AlNi6Ti (space group P4/mmm); DFT-PBEsol (remark: doubtful: it includes the strain energy of another functional's geometry); enthalpy of formation -0.47 eV atom⁻¹
Pd5Pt3Si8 (space group Pm), strained +3.6% in shear between [001] and [010]; r2SCAN+rVV10; electronic density of states near the Fermi level (within about 0.4 eV) 0.247 states/eV per atom
ZrSrN2 (space group R-3m); SCAN; calculated lowest direct band-gap energy E_dir 1.002 eV
AlCuMn6 (space group P4/mmm); DFT-PBEsol (remark: doubtful); enthalpy of formation 0.08 eV atom⁻¹
rock salt InAs (space group Fm-3m); DFT-PBEsol; mass density 6.994 g/cm^3; mean NN distance 2.824 Å; a 5.648 Å; mean distance between the arsenic site and the 6 closest atoms 2.824 Å [experiment: InAs (F-43m): density = 5.7 g/cm³]
AgAuBrI (space group P3m1); PBE+D3(BJ); cell volume per atom 28.7 Å³ per atom
Cd4SSeTe2 (space group Pm); Stillinger-Weber (force field) (remark: without LO-TO splitting); top zone-centre optical mode 347 cm⁻¹
SiO2 (space group I4_1/amd); DFT-PBEsol; me* 0.42 m_e [experiment: SiO2 (amorphous): electron mass = 0.5 m_e (film, tunnelling effective mass, thermally grown thin oxide, Fowler-Nordheim tunnelling)]
ordered SnS1.5Se0.5 (space group P3m1), +2% equibiaxial strain in (0001); SevenNet-0+D3(BJ) (machine-learned potential); cell volume per atom 23.0 Å³ per atom
cubic TaNaO3 (space group Pm-3m), +3% axial strain along [001] at fixed cross-section; GW (G0W0 from PBE); calculated lowest direct band-gap energy E_dir 4.089 eV [experiment: unstrained TaNaO3 (orthorhombic, Pnma): band gap = 4.1 eV (direct)]
VSn3S4Se4 (space group P-3m1), -3% uniaxial strain along [1-100], other dimensions held; PBE+D3(BJ); net spin moment 0.09 μB per atom
WMoS2Se2 (space group Pm), -4.5% biaxial strain in the (001) plane, other dimensions held; PBE+D3(BJ); mean NN distance 2.417 Å; minimum first-shell distance around W 2.372 Å; largest W–ligand distance in the first coordination shell 2.510 Å